Computed values

At the DFT-r2SCAN level, EuCoRuSi2 (europium cobalt ruthenium silicide) [I-4m2, #119] shows a magnetization M of 1.37 μB/atom. According to DFT-HSE06, a neutral O vacancy (next to 1 Ge and 2 Zr) in Zr2TiGeO8 [C2/m] (36-atom cell) has a computed largest energy gap near the Fermi level of 3.310 eV and a computed gap between the highest occupied and lowest unoccupied levels of 3.310 eV. At the DFT-r2SCAN level, a (10-11) film of Zr3O2 (about 12 Å thick) shows a computed band gap of 0.00 eV. At the SevenNet-0 (machine-learned potential) level, the (110) surface plane of N1 Se1 Ti3 [Cmcm, #63] (9.2 Å thick layer) shows a surface energy γ of 1.56 J/m^2. At the DFT (LDA) level, the (10-10) surface plane of Ru-Ir-Co compound RuIr2Co2 [P-3m1, #164] (6.9 Å thick layer) (remark: doubtful: it includes the strain energy of another functional's geometry) shows a surface energy γ of 3.68 J/m^2. According to DFT-r2SCAN, a N(O) center (next to 1 Fe) in Cl1 Fe1 O3 Sr2 [P4/nmm, #129] (with 16.7% nitrogen) has a unit-cell edge length a of 3.933 angstrom, a unit-cell edge length c of 14.36 angstrom, an avg. dopant–NN distance of 1.743 angstrom and a per-atom volume change ΔV/V_0 of -0.164 %. According to MACE-MPA-0 (machine-learned potential), the Ti-V-Mo-Co compound TiVMoCo [F-43m, #216] has a lowest zone-centre optic mode frequency (negative when imaginary) of 159.6 cm⁻¹. At the DFT-r2SCAN level, the (10-10) surface of HfTiGe [P-62m] (6.1 Å film) shows a DOS within ~0.2 eV of E_F of 1.381 states/eV per atom.